DFT results

Crystal	Method	Nearest-neighbor Ru distance at the saddle point of the minimum-barrier hop [angstrom]	Height above the topmost atom of the clean surface at the saddle point of the lowest-barrier hop [angstrom]	Bader partial charge at the lowest-barrier hop's transition state [e]	Size of the adatom's Hirshfeld spin moment at the activated state of the easiest hop [Bohr magnetons]
a single Pt adatom on Ru(0001)	r2SCAN+rVV10	2.48	2.03	-0.40	0.00